First-principles data

* V3Fe2N (P4132): r2SCAN with spin–orbit coupling Fe orbital magnetic moment (spin quantization axis along a) 0.040 μB